At the r2SCAN level, Y2NiPt3Al2 (P3m1, #156) shows an electrons per atom (filled shells, Al 3p) of 2.2 and a band centre from the Fermi level (filled shells, Al 3p) of -3.44 eV.

At the r2SCAN level, Pd8BiAs2 (P-1, #2) shows an electrons per atom (filled shells, As 4s) of 1.6, a band centre from the Fermi level (filled shells, As 4s) of -12.07 eV, an electrons per atom (filled shells, As 4p) of 3.4 and a band centre from the Fermi level (filled shells, As 4p) of -4.85 eV.

According to r2SCAN+rVV10, GeP (R3m, #160) has an electrons per atom (filled shells, Ge 4s) of 1.3, a band centre from the Fermi level (filled shells, Ge 4s) of -10.33 eV, an electrons per atom (filled shells, Ge 4p) of 2.5, an electrons per atom (filled shells, P 3p) of 3.5 and a band centre from the Fermi level (filled shells, P 3p) of -4.03 eV.

According to r2SCAN, Pd2ZrSi (Cmcm, #63) has an electrons per atom (filled shells, Pd 4d) of 9.2, a band centre from the Fermi level (filled shells, Pd 4d) of -3.99 eV, an electrons per atom (filled shells, Zr 4d) of 2.9, a band centre from the Fermi level (filled shells, Zr 4d) of -2.57 eV, an electrons per atom (filled shells, Si 3p) of 3.0 and a band centre from the Fermi level (filled shells, Si 3p) of -4.00 eV.

According to r2SCAN, Ba3Gd4O9 (R3, #146) has an electrons per atom (filled shells, O 2p) of 5.0 and a band centre from the valence band top (filled shells, O 2p) of -1.37 eV.

According to r2SCAN, La6Co3In (P21/m) has an electrons per atom (filled shells, In 5s) of 1.3, a band centre from the Fermi level (filled shells, In 5s) of -5.18 eV, an electrons per atom (filled shells, In 5p) of 2.1 and a band centre from the Fermi level (filled shells, In 5p) of -1.07 eV.

According to r2SCAN, Nb12Pd3In (Pmmm, #47) has an electrons per atom (filled shells, In 5p) of 2.3 and a band centre from the Fermi level (filled shells, In 5p) of -2.89 eV.

According to r2SCAN, Mg2TiRh3 (P4/mmm) has an electrons per atom (filled shells, Ti 3d) of 2.7, a band centre from the Fermi level (filled shells, Ti 3d) of -2.80 eV, an electrons per atom (filled shells, Rh 4d) of 8.6 and a band centre from the Fermi level (filled shells, Rh 4d) of -2.49 eV.

At the r2SCAN+rVV10 level, K2Li2UTe4 (C2/m, #12) shows an electrons per atom (filled shells, K 3p) of 6.0, a band centre from the valence band top (filled shells, K 3p) of -13.99 eV, an electrons per atom (filled shells, U 6d) of 2.4, an electrons per atom (filled shells, U 5f) of 2.9, a band centre from the valence band top (filled shells, U 5f) of -0.52 eV and an electrons per atom (filled shells, Te 5s) of 1.7.

According to r2SCAN, La2RhIrAl4 (Amm2, #38) has an electrons per atom (filled shells, Ir 5d) of 8.1, a band centre from the Fermi level (filled shells, Ir 5d) of -3.09 eV, an electrons per atom (filled shells, Al 3p) of 2.0 and a band centre from the Fermi level (filled shells, Al 3p) of -2.94 eV.

At the r2SCAN level, Y6SbP3Se2 (C2/m, #12) shows an electrons per atom (filled shells, Y 4d) of 2.0, an electrons per atom (filled shells, Sb 5s) of 1.5, a band centre from the Fermi level (filled shells, Sb 5s) of -9.64 eV, an electrons per atom (filled shells, Sb 5p) of 3.9, a band centre from the Fermi level (filled shells, Sb 5p) of -2.63 eV and an electrons per atom (filled shells, P 3p) of 4.0.

According to r2SCAN, TlB3O5 (C2/c) has an electrons per atom (filled shells, Tl 6s) of 1.8, a band centre from the valence band top (filled shells, Tl 6s) of -2.65 eV, an electrons per atom (filled shells, Tl 6p) of 0.6, a band centre from the valence band top (filled shells, Tl 6p) of -3.03 eV, an electrons per atom (filled shells, B 2p) of 1.1 and a band centre from the valence band top (filled shells, B 2p) of -5.88 eV.

At the r2SCAN level, BaPtV2O8 (C2/m, #12) shows an electrons per atom (filled shells, O 2p) of 4.8 and a band centre from the valence band top (filled shells, O 2p) of -3.02 eV.

At the r2SCAN+rVV10 level, AgSbBr6 (P42/m) shows an electrons per atom (filled shells, Ag 4d) of 9.9, a band centre from the valence band top (filled shells, Ag 4d) of -2.03 eV, an electrons per atom (filled shells, Sb 5s) of 1.4, a band centre from the valence band top (filled shells, Sb 5s) of -10.30 eV, an electrons per atom (filled shells, Sb 5p) of 2.4 and an electrons per atom (filled shells, Br 4p) of 5.3.

At the r2SCAN level, Ca4Ti3SnSi4O20 (P-1, #2) shows an electrons per atom (filled shells, Ti 3d) of 1.9, a band centre from the valence band top (filled shells, Ti 3d) of -2.98 eV, an electrons per atom (filled shells, Sn 5s) of 0.6, a band centre from the valence band top (filled shells, Sn 5s) of -6.74 eV, an electrons per atom (filled shells, Sn 5p) of 0.9 and a band centre from the valence band top (filled shells, Sn 5p) of -4.16 eV.

According to r2SCAN, K2CdSn (Cmcm) has an electrons per atom (filled shells, Sn 5p) of 3.9 and a band centre from the valence band top (filled shells, Sn 5p) of -1.15 eV.

According to r2SCAN+U, CsYPuI6 (P312, #149) has an electrons per atom (filled shells, Cs 5p) of 6.0, a band centre from the valence band top (filled shells, Cs 5p) of -10.26 eV, an electrons per atom (filled shells, Y 4d) of 1.7, an electrons per atom (filled shells, Pu 6d) of 1.5, an electrons per atom (filled shells, Pu 5f) of 5.9 and a band centre from the valence band top (filled shells, Pu 5f) of -0.42 eV.

At the r2SCAN level, Hf2BBi (R-3m, #166) shows an electrons per atom (filled shells, Hf 5d) of 2.9, a band centre from the Fermi level (filled shells, Hf 5d) of -2.70 eV, an electrons per atom (filled shells, B 2p) of 2.7, a band centre from the Fermi level (filled shells, B 2p) of -2.46 eV, an electrons per atom (filled shells, Bi 6s) of 1.7 and a band centre from the Fermi level (filled shells, Bi 6s) of -11.67 eV.

At the r2SCAN level, LiSbSiO5 (C2/c, #15) shows an electrons per atom (filled shells, Sb 5s) of 0.6, a band centre from the valence band top (filled shells, Sb 5s) of -8.72 eV, an electrons per atom (filled shells, Sb 5p) of 1.1, a band centre from the valence band top (filled shells, Sb 5p) of -5.28 eV, an electrons per atom (filled shells, Si 3p) of 0.9 and a band centre from the valence band top (filled shells, Si 3p) of -4.17 eV.

According to r2SCAN+rVV10, C17H14N2O (P-1, #2) has an electrons per atom (filled shells, N 2p) of 3.6 and a band centre from the valence band top (filled shells, N 2p) of -3.82 eV.

At the r2SCAN level, Th3SnN3 (C2/m, #12) shows an electrons per atom (filled shells, Th 6d) of 1.8, a band centre from the Fermi level (filled shells, Th 6d) of -3.37 eV, an electrons per atom (filled shells, Th 5f) of 0.6, a band centre from the Fermi level (filled shells, Th 5f) of -2.49 eV, an electrons per atom (filled shells, Sn 5s) of 1.5 and a band centre from the Fermi level (filled shells, Sn 5s) of -6.91 eV.

At the r2SCAN level, CsTlF2 (C2/m, #12) shows an electrons per atom (filled shells, Cs 5p) of 5.9, a band centre from the valence band top (filled shells, Cs 5p) of -6.59 eV, an electrons per atom (filled shells, Tl 6s) of 1.8, a band centre from the valence band top (filled shells, Tl 6s) of -2.69 eV, an electrons per atom (filled shells, Tl 6p) of 0.6 and a band centre from the valence band top (filled shells, Tl 6p) of -2.50 eV.

At the r2SCAN level, ScMgTl2 (P4/mmm, #123) shows an electrons per atom (filled shells, Sc 3d) of 2.0, a band centre from the Fermi level (filled shells, Sc 3d) of -1.48 eV, an electrons per atom (filled shells, Tl 6s) of 1.4, a band centre from the Fermi level (filled shells, Tl 6s) of -6.85 eV, an electrons per atom (filled shells, Tl 6p) of 2.5 and a band centre from the Fermi level (filled shells, Tl 6p) of -2.72 eV.

At the r2SCAN+rVV10 level, DySb (Pm-3m) shows an electrons per atom (filled shells, Dy 5d) of 2.1, an electrons per atom (filled shells, Sb 5s) of 1.6, a band centre from the Fermi level (filled shells, Sb 5s) of -9.43 eV, an electrons per atom (filled shells, Sb 5p) of 3.7 and a band centre from the Fermi level (filled shells, Sb 5p) of -2.66 eV.